Calculated properties

| Compound | Case | Theory | Result |
|---|---|---|---|
| second transition state in the aqueous cleavage of the In-O bond of In(OH)2(H2O)-OIn(OH)2(H2O) (a cluster model of In2O3) by HO2⁻ (keeping its O-O bond) | 3 further explicit waters, etchant at 1 mol/L, a path on which the metal first binds the new group; at this point: H transfer | B3LYP-D4/C-PCM | In-O distance (bond to the leaving group) 2.181 Å; magnitude of the imaginary frequency 567 cm-1 |
| In(OH)₂(H₂O)–OIn(OH)₂(H₂O) in aqueous solution | before reaction begins at the bond denoted by the dash | B3LYP-D4/C-PCM | In-O distance (bond to the leaving group) 2.160 Å |
| protonolysis reaction InCl₃(g) + H₂O₂(g) → In(OOH)Cl₂(g) + HCl(g) | - | ωB97X-D3(BJ) | In-O distance (new bond in the first product) 2.02 Å; In-O Mayer bond order (new bond in the first product) 1.03; Hirshfeld charge on the In in the first product 0.70 e; H-Cl distance (new bond in the second product) 1.28 Å; H-Cl Mayer bond order (new bond in the second product) 0.99 |
| TS2 for In–O bond cleavage in InCl₂(H₂O)-OIn(OH)₂(H₂O) (In₂O₃ cluster model) by aqueous HF₂⁻ | 3 further explicit waters, etchant at 1 mol/L, a path on which the metal first binds the new group; at this point: In-F forms | B3LYP-D4/C-PCM | In-O distance (bond to the leaving group) 2.140 Å; magnitude of the imaginary frequency 81 cm-1; In-F distance (forming bond) 3.010 Å; angle between the forming bond and the bond to the leaving group 78 degrees |
| protonolysis reaction In(CH₃)₂(OH)(g) + H₂O(g) → In(CH₃)(OH)₂(g) + CH₄(g) | - | ωB97X-D3(BJ) | In-O distance (new bond in the first product) 1.99 Å; In-O Mayer bond order (new bond in the first product) 0.99; Hirshfeld charge on the In in the first product 0.73 e; H-C distance (new bond in the second product) 1.10 Å; H-C Mayer bond order (new bond in the second product) 1.00 |